First-principles data

Compound & Symmetry & Case & Method & Theoretical band gap [eV] & measured \\
\hline
orthorhombic Al$_2$Se$_3$ (aluminum selenide) & Imm2, orthorhombic & (110) surface plane, 14.5 Å film & HSE03 & 3.0 & bulk Al2Se3 (wurtzite, P63mc): band gap 3.1 eV (298 K) \\